Computed values

Task: estimate the RPBE result for AlCo2Si2 (P-3m1, #164) (remark: −0.39 eV on another face).
Answer: adsorption energy of H by RPBE 0.01 eV

Task: estimate the RPBE result for antiperovskite Co3CuN(100).
Answer: adsorption energy of H by RPBE -0.50 eV, adsorption energy of N by RPBE -0.52 eV and adsorption energy of H less that of N by RPBE 0.018 eV